## Mo(C6H6)* dissociation into Mo* and C6H6* on O-precovered Mo(321) (16.2 O/nm²), lateral cell area: 1.11 nm²
harmonic transition-state theory on RPBE//rev-vdW-DF2 results
remark: the surface itself rearranges; the layer rearranges into a higher form than its reference, and a lower one may exist; a lower path may have been missed; only an estimate, as no saddle converged
base-10 logarithm of the per-site reverse rate constant in s⁻¹ at 300 °C and unit coverages: 13.1

## reaction Al(C2H5)2(hfac)* → Al(C2H5)(hfac)* + C2H5* on Al/Cu-terminated θ-CuAl2(101), hfac: hexafluoroacetylacetonate
harmonic transition-state theory on RPBE//rev-vdW-DF2 results
remark: an earlier saddle may be higher; further bonds break past the saddle
base-10 logarithm of the per-site reverse rate constant in s⁻¹ at 300 °C and unit coverages: 4.6
log10 γ at 300 °C, γ = reaction probability per gas-surface collision: -11.8